First-principles data

Compound  Space group  Case  Functional  Remark  Result  experimental value
tetragonal ordered Zr₀.₅Hf₀.₅O₂  I4₁/a, tetragonal  -  r2SCAN  doubtful: two programs disagree under PBEsol  Hf–neighbour distance averaged over the 4 closest atoms 2.046 Å  -
cubic magnesium oxide (MgO)  Fm3̄m, cubic  -  ωB97X  -  photon energy at which the absorption coefficient reaches 10 μm⁻¹ 11.95 eV; reflectance at 589 nm 3.959 %; index of refraction at 589 nm 1.497; absorption index k at 589 nm 0.000; index of refraction at 193 nm 1.547; absorption index k at 193 nm 0.000  refractive index = 1.736 (visible spectrum)
Pd5Se2  C2/c  -  MACE-MPA-0 (machine-learned potential)  -  frequency of the lowest Γ-point optical mode (negative values denote imaginary frequencies) 33.22 cm⁻¹  -
Cu3AsSe4  I-42m  -  HSE12s  -  average DOS within approximately ±0.4 eV of the Fermi level 0.101 states/eV per atom  -
Li3Ba2NbN4  C2/c  (001) surface, 19.1 Å film  r2SCAN  -  ionization potential 3.1 eV  -
hexagonal CaY₃  P6₃/mmc, hexagonal  -  r2SCAN  -  lattice parameter a 7.431 Å; c lattice constant 5.842 Å  -
monoclinic ordered Sn₀.₃₇₅Ge₀.₀₆₂₅Si₀.₅₆₂₅  Cm, monoclinic  Pb on the Si site (PbSi) (site 8 of 9), 1 in every 27 substituted  PBEsol  -  substitutional energy 0.4 eV  -
Zr2TiS3Se3  Cm  sheet, 1 layer  HSE06+D3  -  electron affinity χ 5.2 eV  -
Pb6SSeTe4  P1  neutral Pb-on-Te antisite (site 4 of 4), 36-atom cell, from the pure elements  LDA  doubtful: it includes the strain energy of another functional's geometry  ΔE_f 1.7 eV  -
rhombohedral Ag₃GaBi₃S₈  R3̄m, rhombohedral  -  r2SCAN  -  lattice parameter a 7.836 Å; c lattice constant 18.89 Å  -
Sr2AgAl  P21/m  -  HSE12s  -  average DOS within approximately ±0.2 eV of the Fermi level 0.519 states/eV per atom  -
trigonal MnPdPtO₆  P312, trigonal  -  LDA  -  magnetic moment 0.3 μ_B/atom  -